{"formula": "SnInBiTe4", "case": "isolated sheet, +1% uniaxial strain along a shortest lattice vector", "xc": "DFT (PBEsol)", "strain energy [meV/atom]": 0.263, "uniaxial stress (tension positive) [N/m]": 0.505}
{"formula": "BaSnF6 (barium hexafluorostannate)", "sg": "Fm-3m, no. 225", "case": "-1.6% biaxial strain in the (111) plane", "xc": "PET-MAD-S 1.6+D3(BJ) (machine-learned potential)", "strain energy [meV/atom]": 0.403, "average in-plane stress (σ_xx + σ_yy)/2 (tensile > 0) [GPa]": -0.215}
{"formula": "ordered Rb1.5K0.5ZnPb", "sg": "Pm, no. 6", "case": "-2.25% biaxial strain in the (001) plane", "xc": "PET-OMAD-S (machine-learned potential)", "strain energy [meV/atom]": 1.545, "average in-plane stress (σ_xx + σ_yy)/2 (tensile > 0) [GPa]": -0.241}
{"formula": "L12 NbRu3", "case": "+1.2% uniaxial strain along [110]", "xc": "DFT (r2SCAN)", "remark": "doubtful", "strain energy [meV/atom]": 1.809}
{"formula": "PuRh3", "sg": "Pm-3m", "case": "+3% biaxial strain in the (110) plane, other dimensions held", "xc": "PET-OMat-S (machine-learned potential)", "strain energy [meV/atom]": 34.19, "average in-plane stress (σ_xx + σ_yy)/2 (tensile > 0) [GPa]": 10.87}
{"formula": "GaSiO3", "sg": "P-31m, no. 162", "case": "+2.25% shear strain between [1-100] and [0001]", "xc": "MACE-MPA-0 (machine-learned potential)", "strain energy [meV/atom]": 0.637, "shear stress τ [GPa]": 0.763}
{"formula": "Co2NiAg3", "sg": "P3m1", "case": "+2% biaxial strain in the (0001) plane, other dimensions held", "xc": "MACE-MPA-0 (machine-learned potential)", "strain energy [meV/atom]": 10.78, "average in-plane stress (σ_xx + σ_yy)/2 (tensile > 0) [GPa]": 5.481}
{"formula": "CdZnGeSe4", "sg": "I-4, no. 82", "case": "-3% biaxial strain in the (001) plane", "xc": "DFT (r2SCAN)", "strain energy [meV/atom]": 12.35, "average in-plane stress (σ_xx + σ_yy)/2 (tensile > 0) [GPa]": -2.652}
{"formula": "ordered Cd0.5Zn0.5GeAs2", "sg": "I-4, no. 82", "case": "+1.6% uniaxial strain along [001], other dimensions held", "xc": "DFT (PBEsol)", "strain energy [meV/atom]": 1.625, "stress along the uniaxial loading direction (positive for tension) [GPa]": 1.406}
{"formula": "Ni7AlGe2", "sg": "I4/mmm", "case": "-0.75% biaxial strain in the (001) plane", "xc": "MACE-MPA-0 (machine-learned potential)", "strain energy [meV/atom]": 0.449, "average in-plane stress (σ_xx + σ_yy)/2 (tensile > 0) [GPa]": -0.763}
{"formula": "rock-salt PbTe", "sg": "Fm-3m", "case": "+2.4% shear strain between [110] and [001]", "xc": "GFN1-xTB (tight binding)", "strain energy [meV/atom]": 0.801, "shear stress τ [GPa]": 0.335}
{"formula": "P3Cl14Br", "sg": "I4/m, no. 87", "case": "-3% uniaxial strain along [110], other dimensions held", "xc": "DFT (PBEsol)", "strain energy [meV/atom]": 1.248, "stress along the uniaxial loading direction (positive for tension) [GPa]": -0.425}
{"formula": "Lu6O3N2", "sg": "C2/m, no. 12", "case": "+1.5% biaxial strain in the (100) plane", "xc": "DFT (r2SCAN)", "remark": "doubtful", "strain energy [meV/atom]": 6.127}
{"formula": "Cd6S2SeTe3", "sg": "Cm", "case": "+2% biaxial strain in the (001) plane, other dimensions held", "xc": "PET-OMAD-S+D3(BJ) (machine-learned potential)", "strain energy [meV/atom]": 7.967, "average in-plane stress (σ_xx + σ_yy)/2 (tensile > 0) [GPa]": 2.116}
{"formula": "trigonal barium disilicide", "case": "-1.5% biaxial strain in the (11-20) plane", "xc": "PET-OMat-S (machine-learned potential)", "strain energy [meV/atom]": 3.214, "average in-plane stress (σ_xx + σ_yy)/2 (tensile > 0) [GPa]": -1.284}
{"formula": "HfZr2Pd4As4", "sg": "Pm, no. 6", "case": "+2.25% uniaxial strain along [001], other dimensions held", "xc": "DFT (r2SCAN)", "strain energy [meV/atom]": 6.376, "stress along the uniaxial loading direction (positive for tension) [GPa]": 4.894}
{"formula": "Cs2UO4 (cesium uranate)", "sg": "I4/mmm, no. 139", "case": "+2.25% biaxial strain in the (001) plane", "xc": "r2SCAN+D3(BJ)", "strain energy [meV/atom]": 9.432, "average in-plane stress (σ_xx + σ_yy)/2 (tensile > 0) [GPa]": 3.150}
{"formula": "beta-lithium orthotantalate", "case": "-1% uniaxial strain along [100]", "xc": "DFT (r2SCAN)", "strain energy [meV/atom]": 0.333, "stress along the uniaxial loading direction (positive for tension) [GPa]": -0.827}
{"formula": "Y6As2SbBi3", "sg": "C2/m, no. 12", "case": "-1.5% uniaxial strain along [100]", "xc": "PET-MAD-S 1.6 (machine-learned potential)", "strain energy [meV/atom]": 2.415, "stress along the uniaxial loading direction (positive for tension) [GPa]": -1.807}
{"formula": "Re3Ru", "sg": "Imm2, no. 44", "case": "-1.2% uniaxial strain along [001]", "xc": "PET-OMat-S (machine-learned potential)", "strain energy [meV/atom]": 2.981, "stress along the uniaxial loading direction (positive for tension) [GPa]": -5.343}
{"formula": "RuO4 (ruthenium tetroxide)", "sg": "C2/c, no. 15", "case": "+1% biaxial strain in the (001) plane", "xc": "rev-vdW-DF2", "strain energy [meV/atom]": -0.101, "average in-plane stress (σ_xx + σ_yy)/2 (tensile > 0) [GPa]": 0.243}
{"formula": "InBi", "sg": "P4/nmm", "case": "-2% uniaxial strain along [110]", "xc": "DFT (r2SCAN)", "strain energy [meV/atom]": 1.284, "stress along the uniaxial loading direction (positive for tension) [GPa]": -0.696}
{"formula": "MgPbSnTe3", "sg": "P3m1, no. 156", "case": "+3% uniaxial strain along [0001]", "xc": "DFT (PBEsol)", "strain energy [meV/atom]": 3.482, "stress along the uniaxial loading direction (positive for tension) [GPa]": 1.356}
{"formula": "TiSn3S8", "sg": "R-3m, no. 166", "case": "-2% biaxial strain in the (11-20) plane", "xc": "DFT (PBEsol)", "strain energy [meV/atom]": 5.626, "average in-plane stress (σ_xx + σ_yy)/2 (tensile > 0) [GPa]": -1.873}
{"formula": "Co3Pt2Cu", "sg": "C2/m, no. 12", "case": "-2.25% biaxial strain in the (001) plane, other dimensions held", "xc": "EAM (force field)", "strain energy [meV/atom]": 17.08, "average in-plane stress (σ_xx + σ_yy)/2 (tensile > 0) [GPa]": -10.51}
{"formula": "γ-tungsten(VI) oxide", "case": "+1.5% biaxial strain in the (010) plane, other dimensions held", "xc": "SevenNet-l3i5 (machine-learned potential)", "strain energy [meV/atom]": 5.043, "average in-plane stress (σ_xx + σ_yy)/2 (tensile > 0) [GPa]": 4.146}
{"formula": "Cs2GeClBr3", "sg": "Immm, no. 71", "case": "-3% biaxial strain in the (001) plane, other dimensions held", "xc": "PET-OMAD-S (machine-learned potential)", "strain energy [meV/atom]": 11.33, "average in-plane stress (σ_xx + σ_yy)/2 (tensile > 0) [GPa]": -1.837}
{"formula": "karelianite (vanadium(III) oxide)", "case": "+3% uniaxial strain along [11-20]", "xc": "DFT (PBEsol)", "remark": "doubtful", "strain energy [meV/atom]": 6.140, "stress along the uniaxial loading direction (positive for tension) [GPa]": 6.977}
{"formula": "Ta2TiSi3C6", "sg": "P3m1, no. 156", "case": "+1% biaxial strain in the (11-20) plane", "xc": "hybrid DFT (HSE06)", "strain energy [meV/atom]": 3.049, "average in-plane stress (σ_xx + σ_yy)/2 (tensile > 0) [GPa]": 4.212}
{"formula": "Pt3Ag7", "sg": "C2/m, no. 12", "case": "+1.5% biaxial strain in the (001) plane, other dimensions held", "xc": "PET-OMAD-S (machine-learned potential)", "strain energy [meV/atom]": 6.786, "average in-plane stress (σ_xx + σ_yy)/2 (tensile > 0) [GPa]": 4.329}
{"formula": "CaRhO6Br", "sg": "P312, no. 149", "case": "+2.4% biaxial strain in the (0001) plane, other dimensions held", "xc": "BLYP", "strain energy [meV/atom]": 11.39, "average in-plane stress (σ_xx + σ_yy)/2 (tensile > 0) [GPa]": 5.762}
{"formula": "L10 CoPt", "sg": "P4/mmm", "case": "+4.5% biaxial strain in the (001) plane", "xc": "MACE-MPA-0 (machine-learned potential)", "strain energy [meV/atom]": 42.42, "average in-plane stress (σ_xx + σ_yy)/2 (tensile > 0) [GPa]": 10.21}